When rhombohedral Cu₂NiTi₃S₈ [#166] is calculated with r²SCAN, the number of electrons in occupied 3d states per Cu atom is 9.6, the normalized first moment of the occupied Cu 3d projected density of states about E_F is -2.35 eV, the number of electrons in occupied 3d states per Ni atom is 8.5, the normalized first moment of the occupied Ni 3d projected density of states about E_F is -2.51 eV, the number of electrons in occupied 3d states per Ti atom is 2.6 and the normalized first moment of the occupied Ti 3d projected density of states about E_F is -3.32 eV.
When orthorhombic Y₂Au₄Al₃ [#64] is calculated with r²SCAN, the number of electrons in occupied 4d states per Y atom is 2.1, the normalized first moment of the occupied Y 4d projected density of states about E_F is -2.72 eV, the number of electrons in occupied 5d states per Au atom is 9.6, the normalized first moment of the occupied Au 5d projected density of states about E_F is -5.56 eV, the number of electrons in occupied 3p states per Al atom is 2.5 and the normalized first moment of the occupied Al 3p projected density of states about E_F is -3.64 eV.